DFT results

| Compound | Space group | Case | Functional | Result |
|---|---|---|---|---|
| orthorhombic MnFeNi<sub>2</sub>B<sub>4</sub> | Imm2, orthorhombic | - | DFT (r2SCAN) | density 6.98 g/cm³; energy above competing phases 9 meV/atom; cohesive energy 5.56 eV/atom; states at Fermi level 0.33 per eV per atom |
| FeGa | P4/mmm | (101) surface | DFT (r2SCAN) | surface energy 1.16 J/m² |
| scandium nickel zinc boride Sc₂Ni₂₀ZnB₆ | Fm3̄m, no. 225 | - | DFT (r2SCAN) | bulk modulus 227 GPa |
| orthorhombic Sc<sub>2</sub>HfPt<sub>3</sub> | Cmcm, orthorhombic | - | Meep, on r2SCAN | contrast of the mask's dense lines 93.3 %; mask's difference in best focus between two pitches 8.7 nm |